First-principles data

Crystal  Symmetry  System  Theory  Remark  Surface energy [J/m2]
orthorhombic Ho$_3$Cu$_3$AlSi$_2$(201) slab  Cmc2$_1$  -  DFT-r2SCAN  -  1.49
hexagonal TiTaN$_2$(10$\bar{1}$1) slab  P$\bar{6}$m2  -  DFT-r2SCAN  -  2.60
Cs2Cu6P5  I4/mmm  (001) surface  DFT-r2SCAN  -  0.33
Y5Te4Se4  P2/m  (001) surface  r2SCAN+rVV10  -  0.13
trigonal Li$_3$LaN$_2$(10$\bar{1}$0) slab  P$\bar{3}$m1  -  DFT-r2SCAN  -  0.48
CuReO4  P-43m  (110) surface  r2SCAN+U+rVV10  -  0.43
orthorhombic CoPSe(001) slab  Pbca  no spin  DFT-r2SCAN  -  0.68
orthorhombic Ca$_3$AsN(001) slab  Pnma  -  DFT-r2SCAN  -  0.88
trigonal ScFeOs$_2$Al$_2$(10$\bar{1}$2) slab  P$\bar{3}$m1  -  DFT-r2SCAN  -  2.09
monoclinic Ir$_2$Ge$_5$(10$\bar{1}$) slab  C2/c  -  DFT-r2SCAN  -  0.92
rhombohedral ScGeS$_3$(0001) slab  R$\bar{3}$  -  DFT-r2SCAN  -  0.04
monoclinic K$_7$La$_5$H$_2$O$_{10}$(135) slab  C2/m  -  DFT-r2SCAN  -  0.45
LuAl3Te6  P-31c  (3-1-21) surface  r2SCAN+rVV10  -  0.35
(011̄)-oriented Al₁₀GaZn₈KS₂₄ surface  #1  -  DFT-r2SCAN  -  0.57
CoHfN2  P3m1  (0001) surface  DFT-r2SCAN  -  1.79
MgWN2  R3m  (11-20) surface  r2SCAN+rVV10  -  3.76
orthorhombic Y$_3$Pd$_3$Ga$_8$(001) slab  Immm  -  DFT-r2SCAN  -  1.29
monoclinic CdUO$_4$(10$\bar{1}$) slab  P2$_1$/c  -  DFT-r2SCAN  -  0.90
orthorhombic HfTe$_5$(010) slab  Cmcm  -  r2SCAN+rVV10  -  0.14
FeCo2Al4  I4/mmm  (112) surface  DFT-r2SCAN  -  2.20
monoclinic MgGa$_2$I$_8$(010) slab  C2/m  -  r2SCAN+rVV10  -  0.10
monoclinic Hg$_4$Ti$_6$Ta$_4$O$_{25}$(010) slab  P2  -  r2SCAN+U  -  0.67
monoclinic Y$_4$Al$_2$O$_9$(20$\bar{1}$) slab  P2$_1$/c  -  DFT-r2SCAN  -  1.34
tetragonal SrNi$_2$B$_2$C(213) slab  I4/mmm  no spin  DFT-r2SCAN  -  1.41
orthorhombic MgPt$_3$Sn$_5$(101) slab  Imm2  -  DFT-PBEsol  -  0.79
monoclinic Y$_{12}$AgNb$_3$O$_{28}$(10$\bar{1}$) slab  P2  -  DFT-r2SCAN  may be polar  0.97
hexagonal Cu$_6$Ga$_2$Al(10$\bar{1}$0) slab  P$\bar{6}$2m  -  DFT-PBEsol  -  1.36
LiZn2AlS4  Pc  (010) surface  DFT-r2SCAN  -  0.39
orthorhombic WNiBe(103) slab  Imma  no spin  DFT-r2SCAN  -  3.32
tetragonal TiSi$_2$(105) slab  I4/mmm  -  DFT-r2SCAN  -  1.31
monoclinic KBa$_3$SbTe$_2$(111) slab  Cc  -  r2SCAN+rVV10  perhaps lowered by a distortion  0.56
monoclinic LiInHfZrS$_6$(131) slab  C2  -  r2SCAN+rVV10  -  0.59